Simulation summary

ZrHfGe2Si2 (#5)
functional: DFT-PBEsol
volume per atom: 16.7 Å3/atom